[r2SCAN+rVV10] clean GaN(10-10) surface, reaction C3H8(g) → CH(CH3)2* + H* (dissociative adsorption; CH(CH3)2 goes to the Ga atom and H to the N atom) at two bonded surface atoms (bare Ga and bare N), 1.32 nm² slab cell: Bader charge of the reacting Ga atom at the transition state = 1.64 e, Bader charge of the reacting N atom at the transition state = -1.61 e, Bader charge of the reacting C atom at the transition state = -0.36 e, Bader charge of the reacting H atom at the transition state = 0.32 e